## PdMn7 (Im-3m)
r2SCAN results
theoretical band gap: 0.00 eV

## AuBaGe3 (I4mm)
HSE12 results
theoretical band gap: 0.00 eV

## In4AsPSb2 (I-4)
vdW-DF2 results
formation energy: -0.16 eV per atom

## HfSiGe2O8 (C2/m)
PBEsol results
remark: without LO-TO splitting
highest zone-center phonon: 821 cm⁻¹